Computed values

C4H9Cl2N3Pt (C2/c); r2SCAN+rVV10; nearest-neighbour N–H distance: 1.02 Å; nearest-neighbour C–H distance: 1.09 Å; nearest-neighbour C–N distance: 1.29 Å; nearest-neighbour Pt–N distance: 1.96 Å; nearest-neighbour H–Cl distance: 2.21 Å; nearest-neighbour Pt–Cl distance: 2.33 Å
BiBa4P2 (I-42d); r2SCAN+rVV10; nearest-neighbour Ba–P distance: 3.22 Å; nearest-neighbour Ba–Bi distance: 3.44 Å
IrCuAsO6 (P-31c); r2SCAN; nearest-neighbour As–O distance: 1.85 Å; nearest-neighbour Ir–O distance: 1.95 Å; nearest-neighbour Cu–O distance: 2.10 Å
HoRbBr4 (C2/c); r2SCAN+rVV10; nearest-neighbour Ho–Br distance: 2.69 Å; nearest-neighbour Rb–Br distance: 3.35 Å
La8SnSb3Te4 (R-3m); r2SCAN+rVV10; nearest-neighbour La–Sn distance: 3.20 Å; nearest-neighbour La–Sb distance: 3.22 Å; nearest-neighbour La–Te distance: 3.29 Å
C6H4N2O4 (P21/c); r2SCAN+rVV10; nearest-neighbour C–H distance: 1.08 Å; nearest-neighbour O–N distance: 1.22 Å; C–C nearest-neighbor distance: 1.38 Å
Al3Pd4Si (R3); r2SCAN; nearest-neighbour Pd–Si distance: 2.47 Å; nearest-neighbour Pd–Al distance: 2.57 Å
YbSiO2(OH)2 (P21/c); r2SCAN+rVV10; nearest-neighbour H–O distance: 1.01 Å; nearest-neighbour Si–O distance: 1.61 Å; nearest-neighbour Yb–O distance: 2.33 Å
GaNi2AgF8 (Cmmm); r2SCAN+U; nearest-neighbour Ga–F distance: 1.87 Å; nearest-neighbour Ni–F distance: 2.00 Å; nearest-neighbour Ag–F distance: 2.24 Å
Al6FeSi2 (P-62m); r2SCAN; nearest-neighbour Fe–Al distance: 2.45 Å; nearest-neighbour Al–Si distance: 2.53 Å
ordered Sr4As0.5P2.5 (I-4); r2SCAN+rVV10; nearest-neighbour Sr–P distance: 3.05 Å; nearest-neighbour Sr–As distance: 3.11 Å
Pd6YSb (P4/mmm); r2SCAN; Pd–Pd nearest-neighbor distance: 2.82 Å; nearest-neighbour Pd–Sb distance: 2.85 Å; nearest-neighbour Y–Pd distance: 2.85 Å